Simulation summary

CH3C(O)CHCHCHC + O → CH2C(O)CHCHCHC + OH reaction with all species adsorbed on Rh(211)
functional: r²SCAN+rVV10//rev-vdW-DF2
remark: not checked against measurements; the slab's lower magnetic state isn't used
reaction energy for separately adsorbed reactants and products: -0.24 eV

Si(100)-(2×1), with one H on each dimer atom, etch step F2(g) → F (on a further Si) + F (on the site's own Si), with the surface's Si-Si (the named bond) parted (the first reaction of F2 near the Si-Si back bond of (*O)(*Si)(*SiH)SiH; O inserted in one of its back bonds), 1.18 nm² cell
functional: RPBE//r²SCAN+rVV10
remark: not checked against measurements
product energy relative to the separated reactants: -5.47 eV

the reaction H2O* + O* → 2 OH* on Si-terminated NbSi2(10-12)
functional: rev-vdW-DF2
remark: not checked against measurements; the surface itself rearranges
reaction energy for separately adsorbed reactants and products: -0.58 eV

surface reaction AlH(N(CH3)2)(ads) → AlH(ads) + N(CH3)2(ads) on Mo(110)
functional: RPBE//rev-vdW-DF2
remark: this method puts whole depositions too far uphill; a bond is so stretched that an adsorbate may be little more than its pieces
reaction energy for separately adsorbed reactants and products: 0.08 eV

hydrogen loss from adsorbed CH3CHC (CH3CHC* → CH2CHC* + H*) on the Ni/Si-terminated NiSi(010) slab with bulk axes b < a < c
functional: rev-vdW-DF2
remark: not checked against measurements
reaction energy for separately adsorbed reactants and products: -0.23 eV

amorphous SiO2 with a methylated surface, used as a model of SiOCH, having 2.8 Si-CH3 and 1.4 OH per square nanometer, reaction O-H* + Hf(NMe2)4 → O-Hf(NMe2)3* + HNMe2 (Hf(NMe2)4 = tetrakis(dimethylamido)hafnium) at a full inhibitor layer of (dimethylamino)trimethylsilane (bound by SiMe3(NMe2) + H* → SiC3H9* + C2H7N; 0.7 per nm²), 1.45 nm² periodic slab model
functional: optB88-vdW//r²SCAN+rVV10
remark: not checked against measurements; one patch of a glass that a learned potential made; the slab may have a lower form
E(adsorbed products) − E(separated reactants): -1.80 eV
ΔE_rxn (separated reactants → separated products): -1.15 eV

reaction CHC* → CH* + C* on Si-terminated HfSi(210) (axes b < c < a)
functional: RPBE//rev-vdW-DF2
remark: not checked against measurements; the surface itself rearranges
reaction energy for separately adsorbed reactants and products: 0.67 eV

CoH_ads + H_ads -> Co_ads + H2_ads on CoSi2(111) (Si-terminated)
functional: RPBE//rev-vdW-DF2
remark: this method puts whole depositions too far uphill
reaction energy for separately adsorbed reactants and products: 0.35 eV

CH2C(CH)N* dissociation to CH2C(C)N* + H* over the hexagonal MoSi2(10-11) surface with Si termination
functional: rev-vdW-DF2
remark: not checked against measurements
reaction energy for separately adsorbed reactants and products: 0.29 eV

amorphous Si3N4 surface with 4.3 F/nm² and 4.3 NH/nm², etch step (*N)2SiF2 + HF(g) + NH3(g) → (*N)SiF3 + *NH + NH3(g) (HF breaking the Si-N back bond, with NH3 as the proton's relay; once the site has reacted with 1 HF), attack on the 1.72 Å bond of the Si with pre-reaction bonds to F (1.58, 1.58 Å) and N (1.72, 1.74 Å), in a cell of 1.16 nm²
functional: HSE06-D3(BJ)//r²SCAN+rVV10
remark: not checked against measurements; one patch of a glass that a learned potential made; one site of one small amorphous model; the surface is metastable, as it has a lower form
rxn energy (sep. reactants → sep. products, best site found): -1.42 eV

the reaction CH3CH2I* → CH2CH2I* + H* on Ni(111)
functional: r²SCAN+rVV10//rev-vdW-DF2
remark: not checked against measurements
reaction energy for separately adsorbed reactants and products: 0.65 eV

surface reaction CH3NH_ads → CH3_ads + NH_ads at the Al/Ir-terminated (110) surface of IrAl
functional: rev-vdW-DF2
remark: not checked against measurements
reaction energy for separately adsorbed reactants and products: -0.08 eV

elementary step CCO* + * → CO* + C* on W(110)
functional: RPBE//rev-vdW-DF2
remark: not checked against measurements
reaction energy for separately adsorbed reactants and products: -0.22 eV

bare ruthenium(0001), reaction HfCl4 → HfCl3* + Cl* at a full inhibitor layer of 1,3-dimethylimidazol-2-ylidene (bound by IMe → C5H7N2* + ½ H2; 3.8 per nm²), 1.57 nm² periodic slab model
functional: r²SCAN+rVV10
remark: not checked against measurements
E(adsorbed products) − E(separated reactants): 0.59 eV

Al(C2H5)2 + RhCl(PF3)2 → Al(C2H5)2Cl + Rh(PF3)2 reaction with all species adsorbed on Al/Rh-terminated RhAl(110)
functional: rev-vdW-DF2
remark: this method puts whole depositions too far uphill
reaction energy for separately adsorbed reactants and products: -0.93 eV

amorphous Si30B8O72 (borosilicate glass, 4 B : 15 Si), reaction B-O + H2O → B-OH + H-O of one molecule with one B-O bond, at a representative 1.36 Å B–O bond, attacked B coordinated by 3 O, leaving O by 1 B and 1 Si, B–O–Si angle 150°
functional: PBE0-D3(BJ) on r²SCAN+rVV10 geometries
remark: the same calculation in r2SCAN+rVV10 missed its lab check on reaction energies; the glass is a bond-switching model
ΔE_r with respect to the isolated gas molecule and the empty glass host (exothermic if < 0): -0.20 eV

the reaction Ti(N(CH3)2)(NH)* → Ti(N(CH3)2)* + NH* on N/Ti-terminated TiN(100)
functional: r²SCAN+rVV10//rev-vdW-DF2
remark: this method puts whole depositions too far uphill
reaction energy for separately adsorbed reactants and products: 2.34 eV

otherwise clean GaN(11-20), reaction C2H5* + H* → C2H6(g) (recombinative desorption) at two bonded surface atoms (Ga-C2H5 and N-H), 1.14 nm² cell
functional: HSE06-D3(BJ)//r²SCAN+rVV10
remark: not checked against measurements
reaction energy to the separated products: 1.02 eV
reaction energy to the adsorbed products, before desorption: 0.60 eV
product desorption energy: 0.42 eV

bare Cu(111), reaction SiH2I2 → SiHI2* + H* at a full inhibitor layer of aniline (bound by aniline → C6H6N* + ½ H2; 5.4 per nm²), less one molecule per cell,, 1.48 nm² cell
functional: r²SCAN+rVV10
remark: not checked against measurements
E(adsorbed products) − E(separated reactants): -0.62 eV

fragmentation SiHN(CH3)2(a) → N(CH3)2(a) + SiH(a) on (210)-oriented TiSi with silicon termination (axis convention b < c < a)
functional: optB88-vdW//rev-vdW-DF2
remark: not checked against measurements
reaction energy for separately adsorbed reactants and products: 0.59 eV

phosphosilicate glass (PSG) with P:Si = 1:8 (Si32P4O74 model), reaction P-O + H2 → P-H + H-O of one molecule with one P-O bond, lowest identified by screening such bonds
functional: r²SCAN on r²SCAN+rVV10 geometries
remark: the same calculation in r2SCAN+rVV10 missed its lab check on reaction energies; the glass is a bond-switching model
ΔE_r with respect to the isolated gas molecule and the empty glass host (exothermic if < 0): -0.06 eV

decomposition HCO* → CH* + O* over Al-terminated γ-TiAl(110)
functional: RPBE//rev-vdW-DF2
remark: not checked against measurements
reaction energy for separately adsorbed reactants and products: -2.04 eV

Ta(CH3O)_ads + H_ads -> Ta_ads + CH3OH_ads on Al3Ta(110) (Al-terminated)
functional: rev-vdW-DF2
remark: this method puts whole depositions too far uphill
reaction energy for separately adsorbed reactants and products: 1.39 eV

reaction star-C4* → CCC* + C* on Ni-terminated δ-Ni2Si(100) (axes b < a < c), star-C4: three bare carbon atoms around a fourth
functional: RPBE//rev-vdW-DF2
remark: not checked against measurements; the surface itself rearranges
reaction energy for separately adsorbed reactants and products: -0.36 eV